Calculated properties

H/Si(001)-(2×1), H-covered everywhere but the reaction site, reaction Si2H6(g) → SiH3* + SiH3* (dissociative adsorption) at the two atoms of one dimer (bare Si and bare Si), surface cell area 2.36 nm²; transition-state theory on HSE06-D3(BJ)//r2SCAN+rVV10 with a CCSD(T) cluster correction (remark: r2SCAN+rVV10 missed its lab check on barriers); log10 of the rate constant in s⁻¹ from the adsorbed state at 800 °C 9.7; log10 of the rate constant in s⁻¹ from the adsorbed state at 1000 °C 10.2
amorphous SiO2 slab with an areal density of 4.1 OH per nm², etch step (*O)2Si(OH)2 + H2O(g) + H2O(g) → (*O)Si(OH)3 + *OH + H2O(g) (H2O breaking the Si-O back bond, with a second H2O as the proton's relay), initial d(Si–O) = 1.60, 1.63, 1.64, 1.64 Å at one Si site, 1.45 nm² supercell; transition-state theory on rev-vdW-DF2//r2SCAN+rVV10 (remark: r2SCAN+rVV10 missed its lab check on barriers; a higher saddle may lie on the way; one patch of a glass that a learned potential made; one site of one small amorphous model; the surface is metastable, as it has a lower form); log10 of the rate constant (s⁻¹) from the adsorbed state at 25 °C -9.3; log10 of the rate constant (s⁻¹) from the adsorbed state at 250 °C -1.2; log10 of the rate constant (s⁻¹) from the adsorbed state at 600 °C 3.0